Simulation summary

PBEsol on r2SCAN geometries gives an extra Ni atom in amorphous La2Si2O7 (charge 0, mean over cells) (remark: not checked against measurements; a learned potential made the glass) a diffusion barrier for 10 Å of travel starting at the global-minimum site of 1.67 eV.
DD-PBE0 on r2SCAN geometries predicts that Co interstitial in a-La2Hf2O7 (charge q = 0, average of all cells) (remark: not checked against measurements; a learned potential made the glass) has a diffusion barrier for 10 Å of travel starting at the global-minimum site of 1.55 eV.
r2SCAN+rVV10 on r2SCAN geometries predicts that Al interstitial in a-HfAl2O5 (charge q = +3, average of all cells) (remark: not checked against measurements; a learned potential made the glass; a saddle is unconfirmed; may be too low, as a lower state was found; a lower path may be missing; the glass settles at the lowest site, which raises the barrier) has a diffusion barrier for 10 Å of travel starting at the global-minimum site of 3.92 eV.
r2SCAN+rVV10 on r2SCAN geometries gives a single Rh impurity atom in amorphous BN with sp² bonding (charge q = +1, average of all cells) (remark: not checked against measurements; the glass is a bond-switching model; the guest binds to a flaw of the glass in some cells; a saddle is unconfirmed) a diffusion barrier for 10 Å of travel starting at the global-minimum site of 2.67 eV.
PBEsol on r2SCAN geometries predicts that Ag interstitial in a-Si4O5N2 (charge q = +1, average of all cells) (remark: not checked against measurements; a learned potential made the glass) has a diffusion barrier for 10 Å of travel starting at the global-minimum site of 1.05 eV.
PBEsol on r2SCAN geometries gives a single Mg impurity atom in a borosilicate glass of composition four B to 15 Si (charge q = +2, average of all cells) (remark: not checked against measurements; the glass is a bond-switching model) a diffusion barrier for 10 Å of travel starting at the global-minimum site of 1.37 eV.
DD-PBE0 on r2SCAN geometries predicts that Ti interstitial in hydrogenated amorphous silicon carbonitride (a-SiCN:H, 39 at.% H) (charge q = 0, average of all cells) (remark: not checked against measurements; the glass is a bond-switching model; an electronic state is unsure; a lower path may be missing) has a diffusion barrier for 10 Å of travel starting at the global-minimum site of 3.76 eV.
r2SCAN gives an extra Ti atom in amorphous LaAlO3 (charge +4, mean over cells) (remark: not checked against measurements; a learned potential made the glass; a lower path may be missing) a diffusion barrier for 10 Å of travel starting at the global-minimum site of 4.15 eV.